Calculated properties

When Ru<sub>2</sub>HfZr (P4/mmm, No. 123) is calculated with PET-OMat-S (machine-learned potential), the shear modulus (Hill average) is 88.64 GPa, the Young's modulus (Hill average) is 229.8 GPa, the elastic constant C11 is 363.1 GPa, the elastic constant C12 is 99.40 GPa, the elastic constant C13 is 100.6 GPa and the elastic constant C33 is 361.3 GPa.